Calculated properties

Crystal	Symmetry	Case	Theory	Remark	Electron effective mass [m_e]
γ-silver sulfide iodide	-	-	PBE	-	0.16
ordered GeS0.5Se0.5	No. 11	-	PBE	-	0.25
K2NiF4-type Rb2MgF4	I4/mmm	on the lattice of Rb2MnF4	PBEsol	-	0.49
ordered Ge0.125Si0.875	No. 25	+1.5% shear deformation between [100] and [010]	GFN1-xTB (tight binding)	doubtful: the gap is so narrow that the bands may be inverted	0.35